The point defect Na$_\text{i}$ in ordered Hf$_{0.5}$Zr$_{0.5}$O$_{2}$ (space group P-1) (alloy with an ordered atomic arrangement) was studied in DD-RSH-CAM (remark: this charge state isn't settled), where its distance from the Na atom to its nearest neighbour, O (charge -1) equals 2.06 Å.